Simulation summary

BaPdP(11-20) surface (P6_3/mmc, hexagonal), 6.2 Å film by hybrid DFT (HSE06) => work function Φ 2.8 eV
Sc5CO5 (C2/m, monoclinic) by DFT (r2SCAN) => volume per atom 12 Å³ per atom
ZrTi2Sn2S10 (C2/m, monoclinic), atomically thin sheet, 2 layers by HSE06+D3(BJ) => E_vac − E_VBM 7.0 eV
Zr5Pb3Se (P6_3/mcm, hexagonal), Te_Se, 1 in 4 by DFT-LDA (remark: doubtful: it includes the strain energy of another functional's geometry) => substitution energy 1.8 eV